Calculated properties

We ran PET-OMat-S (machine-learned potential) on ScInN2 (space group I41/amd) and found that its mean atomic volume is 12.3 Å³ per atom. When PtNiSi2 (space group Pmn21) is calculated with PET-OMat-S (machine-learned potential), the mean atomic volume is 13.8 Å³ per atom. When L12 AuPd$_3$ is calculated with DFT (r2SCAN), the mean atomic volume is 15.5 Å³ per atom. When orthorhombic ordered TaAs$_{0.5}$P$_{0.5}$ (space group Imm2, orthorhombic) is calculated with DFT (PBE), the mean atomic volume is 16.7 Å³ per atom. We ran DFT (PBEsol) on orthorhombic CSi$_8$Sn$_3$ (space group C222, orthorhombic) and found that its mean atomic volume is 20.8 Å³ per atom. We ran PBE+D3(BJ) on monoclinic AlAs$_3$Ga$_3$In$_2$Sb$_3$ (space group Cm, monoclinic) and found that its mean atomic volume is 27.8 Å³ per atom. When orthorhombic Co$_4$Mo$_5$Si$_6$Ti (space group Amm2, orthorhombic) is calculated with SevenNet-l3i5 (machine-learned potential), the mean atomic volume is 13.2 Å³ per atom. When Na2Ag2SeTe (space group P4mm) is calculated with DFT-LDA, the mean atomic volume is 21.9 Å³ per atom.